Q: What does SG4 give for the (100) surface of YCoGe2 (Cmcm) (10.2 Å film)?
A: The WF is 4.1 eV.

Task: estimate the HSE06 result for the (001) surface of HfZrSn (P4/nmm, tetragonal) (d_slab = 7.9 Å).
Answer: theoretical band gap 0.0 eV

Task: estimate the r²SCAN result for the (100) surface of WCrB (Immm, orthorhombic) (d_slab = 4.6 Å).
Answer: average nearest-neighbour interatomic distance 2.084 Å, separation of the film's two opposite outermost atomic planes 3.034 Å and minimum nearest-neighbour distance 1.818 Å

Task: estimate the PBEsol result for the (001) surface of Cs₂IrOCl₅ (Cmcm, orthorhombic) (d_slab = 4.3 Å).
Answer: surface energy 0.1 J/m^2

Task: estimate the BEEF-vdW result for a neutral Ca-on-As antisite (9-fold site) in CaMn6As4 (P-6m2) (33-atom cell) (remark: not the ground state).
Answer: electronic density of states near the Fermi level (within about 0.4 eV) 0.752 states/eV per atom, spin polarisation near the Fermi level -17.08 %, cell spin magnetic moment 49.64 Bohr magnetons and largest on-site spin moment 3.192 Bohr magnetons

Q: What does PBEsol give for the (001) surface of Pt₂Cu (I4/mmm, tetragonal) (d_slab = 11.2 Å)?
A: The WF is 5.8 eV.

Q: What does PBEsol give for Ni₂PtF₈ (C2/m, monoclinic) (remark: not the ground state)?
A: The net magnetic moment μ is 0.4 Bohr magnetons per atom.

Q: What does MS-B86bl give for the Hf_Sc defect in ScIn (P4/mmm, tetragonal) (1 of 16 replaced) (remark: doubtful: it includes the strain energy of another functional's geometry)?
A: The substitutional energy is 0.7 eV.

Q: What does r²SCAN+rVV10 give for the Vac_Cu⁰ defect (next to 7 Cu, 1 Ni and 4 Pt) in Pt₃NiCu₄ (Amm2, orthorhombic) (vs. pure elements, 32 atoms/cell) (remark: doubtful: it includes the strain energy of another functional's geometry)?
A: The formation enthalpy is 1.5 eV.

Q: What does MVS give for the (001) surface of ScGe (Pnma, orthorhombic) (d_slab = 5.4 Å)?
A: The WF is 3.7 eV.

Task: estimate the MACE-MPA-0 (machine-learned potential) result for Ni₂Co₃RuSi₄ (P2/m, monoclinic).
Answer: B0 203 GPa

Task: estimate the r²SCAN+D3(BJ)-ATM result for Cl substituting for S (site 3 of 3) in In7GaSe5S3 (P3m1) (1 in 12) (remark: doubtful: the moment doesn't fit the electron count, so bands are partly filled on this k-mesh).
Answer: cell spin magnetic moment 0.556 Bohr magnetons and largest on-site spin moment 0.061 Bohr magnetons